DFT results

Q: What does HSE06 give for V_Zn^{×} in CdZn2Te3 in Cmc21 (36-atom cell)?
A: The calculated largest energy gap near the Fermi level is 1.898 eV and the calculated E_LUMO − E_HOMO is 0.000 eV.

Task: estimate the HSE06 result for a neutral O vacancy (site 4 of 6) in MgCdZn4O6 in Pm (24-atom cell).
Answer: calculated largest energy gap near the Fermi level 2.218 eV and calculated E_LUMO − E_HOMO 2.218 eV

Task: estimate the PBEsol result for Si_Al (site 2 of 3) in Al3Ga5As8 in R3m (1 in 9).
Answer: calculated largest energy gap near the Fermi level 0.627 eV and calculated E_LUMO − E_HOMO 0.000 eV

Task: estimate the CAM-B3LYP result for V_Pb^{×} in PbK4F6 in R-3c (44-atom cell) (remark: doubtful).
Answer: calculated largest energy gap near the Fermi level 5.208 eV